Calculated properties

| formula | case | functional | result |
|---|---|---|---|
| an isolated pair of neutral Rh and Hg atoms | lowest electronic state found | scalar-relativistic r2SCAN | energy of the next electron configuration found above the lowest at 1.2 Å separation 0.10 eV; energy of the next electron configuration found above the lowest at 1.3 Å separation 0.52 eV; energy of the next electron configuration found above the lowest at 1.4 Å separation 0.82 eV; energy of the next electron configuration found above the lowest at 1.5 Å separation 0.83 eV; energy of the next electron configuration found above the lowest at 1.6 Å separation 0.76 eV; energy of the next electron configuration found above the lowest at 1.8 Å separation 0.50 eV |
| an isolated pair of neutral Ne and Ni atoms | lowest electronic state found | scalar-relativistic r2SCAN | energy of the next electron configuration found above the lowest at 2.4 Å separation 0.08 eV; energy of the next electron configuration found above the lowest at 2.6 Å separation 0.05 eV |
| La–Ta pair (neutral atoms, isolated) | energetically lowest electronic state obtained | scalar-relativistic r2SCAN | energy of the next electron configuration found above the lowest at 0.4 Å separation 0.39 eV; energy of the next electron configuration found above the lowest at 0.7 Å separation 0.02 eV; energy of the next electron configuration found above the lowest at 1.1 Å separation 0.80 eV; energy of the next electron configuration found above the lowest at 1.2 Å separation 0.23 eV; energy of the next electron configuration found above the lowest at 1.3 Å separation 0.47 eV; energy of the next electron configuration found above the lowest at 1.4 Å separation 0.02 eV |
| an isolated pair of neutral Cl and Nb atoms | lowest electronic state found | scalar-relativistic r2SCAN | energy of the next electron configuration found above the lowest at 0.35 Å separation 0.09 eV; energy of the next electron configuration found above the lowest at 0.4 Å separation 0.35 eV; energy of the next electron configuration found above the lowest at 0.45 Å separation 0.45 eV; energy of the next electron configuration found above the lowest at 0.5 Å separation 0.32 eV; energy of the next electron configuration found above the lowest at 0.6 Å separation 0.37 eV; energy of the next electron configuration found above the lowest at 0.7 Å separation 0.90 eV |